Calculated properties

formula  symmetry  case  theory  a-axis κ$_{ph}$ within one 100 nm crystallite [W/(m·K)]  lattice thermal conductivity κ$_L$ of an individual 100 nm crystallite along the b axis [W/(m·K)]  lattice thermal conductivity along the c axis within a single 100 nm grain [W/(m·K)]
Zn$_2$SnSiAs$_4$  I$\bar{4}$2m  for T = 300 K  r2SCAN  7.2  7.2  5.1